With HSE06+BSE, we obtain for solid hydrogen peroxide (HO) (space group P41212) (at 6 GPa) a lowest direct exciton binding energy of 3.400 eV, a photon energy of the first optically allowed exciton resonance of 4.410 eV and a n at 589 nm including e–h interaction of 1.655.
With G0W0+BSE, we obtain for Na₂HgCl₄ (space group Cmmm) a lowest direct exciton binding energy of 1.381 eV and a n at 589 nm including e–h interaction of 1.765.
With HSE06+BSE, we obtain for CsRbTeF6 (space group P3) (+0.5% biaxial strain in the (0001) plane) a lowest direct exciton binding energy of 2.154 eV, a photon energy of the first optically allowed exciton resonance of 4.109 eV and a n at 589 nm including e–h interaction of 1.684.
Calculations on K₄IClBr₂ (space group I4̄) with G0W0+BSE yield a lowest direct exciton binding energy of 1.306 eV, a photon energy of the first optically allowed exciton resonance of 5.527 eV and a n at 589 nm including e–h interaction of 1.527.